DFT results

crystal  symmetry  case  theory  remark  work function [eV]  experimental value
C2 Nb2 V1  C2/m  (001) slab, film thickness 16.5 Å  optB88-vdW  -  3.36  -
FeRh2Al8  -  (001) film, about 11 Å thick (on the ordered crystal's own axes), with Si for the outermost Al  PBEsol  -  4.49  -
L12 TiAl3  Pm-3m  (111) surface, 9.1 Å film  r²SCAN+rVV10  -  4.47  -
In1 Ti5  P-62m  (10-10) slab, film thickness 13.1 Å  HSE06  -  3.02  -
Ba1 Ge2 Mg2 Zn2  R-3m  (11-20) slab, film thickness 8.9 Å  HSE06  doubtful: this k-mesh is coarse for a metal  3.35  -
Au1 Sb1 Yb1  P6_3mc  (10-10) slab, film thickness 4.0 Å  SCAN+rVV10  -  3.87  -
Mg5 Pd6 Sn1  P2/m  (001) slab, film thickness 19.9 Å  vdW-DF3-opt1  -  4.32  -
Al2 Au1 Mg8  Immm  (001) slab, film thickness 21.4 Å  r²SCAN+rVV10  -  4.06  -
Ag3Zn3Al  P63/m  (0001) surface, 11.1 Å film  PBEsol  doubtful  4.65  -
As3 Ba1  P2_1/c  (010) slab, film thickness 11.7 Å  LDA  -  3.95  -
Co1 Ru1 Sc2  Fm-3m  (110) slab, film thickness 11.0 Å  HSE06  -  3.79  -
As1 Bi3 Te3  P2_1/m  (010) slab, film thickness 10.8 Å  PBEsol  -  4.54  -
MoSi2-type OsAl2  -  (110) slab, film thickness 8.9 Å  PBEsol  -  4.65  -
Ga1 Si1 Zr4  -  (101) thin film, ~8 Å thick, indexed on the ordered crystal's axes, outermost Ga replaced by Sn  r²SCAN  -  3.47  -
Ca1 In1 Mg1  P4/nmm  (100) slab, film thickness 13.4 Å  WC  -  2.66  -
Ag1 Sc1 Sn1  P-6m2  (11-20) slab, film thickness 7.0 Å  PBEsol  -  4.23  -
LaGaAl3  I4mm  (100) surface, 4.3 Å film  LDA  -  4.23  -
Al3 Pt1 Ru4 Ti2  R3m  (11-20) slab, film thickness 8.5 Å  HSE06  -  4.54  -
Bi2 Rh2 Sr1  P2_1/m  (010) slab, film thickness 4.7 Å  r²SCAN  -  3.39  -
Ge2 Ir1 La1 Mg1  I-4m2  (100) slab, film thickness 12.5 Å  BEEF-vdW  -  3.81  -
rock-salt InAs  Fm-3m  (110) surface, 12.0 Å film  vdW-DF-cx  -  4.76  InAs (F-43m): work function 4.9 eV (single crystal, (110) face, n-type)
Ra2AuO3  Immm  (100) surface, 7.7 Å film  r²SCAN  -  1.98  -
Ba1 La1 Si2  Cmcm  (100) slab, film thickness 6.8 Å  PBEsol  -  3.12  -
Ir4 Ni1 W5  P4/mmm  (110) slab, film thickness 5.8 Å  PBEsol  -  4.79  -
Al8 Rh1  I4/mmm  (100) slab, film thickness 8.4 Å  WC  -  3.77  -
Mg3 Sr4  I4/mmm  (110) slab, film thickness 8.6 Å  LDA  -  2.91  -
Al6 La2 Pd1  -  (10-10) thin film, slab thickness of about 10 Å, surface indexed in the ordered cell  HSE06  -  3.09  -
Co1 Pd1  -  (10-10) thin film, roughly 9 Å in thickness, a {211} face of the cubic parent, outermost palladium substituted with iridium  PBEsol  -  5.10  -
La2Rh2Pd  Immm  (100) surface, 6.9 Å film  r²SCAN+SOC  -  3.11  -
Fe3 Ru1 Ta2  P6_3/mmc  (10-10) slab, film thickness 8.2 Å  r²SCAN  -  4.33  -
Ge1 Mn2 Ta1  Fm-3m  (110) slab, film thickness 10.4 Å  r²SCAN+rVV10  -  4.59  -
Ga3 Rh1 Sc4  P4/mmm  (110) slab, film thickness 4.7 Å  HSE06  -  3.76  -